Calculated properties

Q: What does B3LYP-D4/C-PCM with no outer waters give for [Co(C3H5O3)(H2O)5]⁺ dissolved in water (octahedral, quartet, ligand bound by 1 carboxyl O, protonated at alcohol O; ligand, in any protonation state: L-lactate)?
A: The O–H bond length for the most positively charged H is 0.971 Å, the zero-point energy is 541.1 kJ/mol and the number of atoms coordinated to Co is 6.